1. Q³ α-cristobalite SiO2(101) surface (4.9 SiOH nm⁻²), band of the bend of OH bonded to Si (mixed with the C-C stretch of CH3 bonded to C; rock of CH3 bonded to C; 2 modes per cell) at the reacting site after the step O-SiMe3* + AlMe2(OiPr) → O-AlMe(OiPr)* + SiMe4 (earlier: SiMe3(NMe2) binds at O-H and loses NMe2 as HNMe2), computational cell 1.6 nm² in area: DFT (PBEsol) (remark: not checked against measurements; the product may have lower forms; rough, from few k-points) infrared intensity per cell, sum of the two in-plane polarizations 35 km/mol
2. Si(110) covered with hydrogen except at the reacting site, band of the scissor of BH2 bonded to two Ge (one mode per cell) at the reacting site after the step B2H6(g) → BH3* + BH3(g) (at two bonded surface atoms (bare Ge and bare Ge)), computational cell 1.3 nm² in area: rev-vdW-DF2 (remark: not checked against measurements; the product may have lower forms) infrared band strength per cell for out-of-plane polarisation 31 km/mol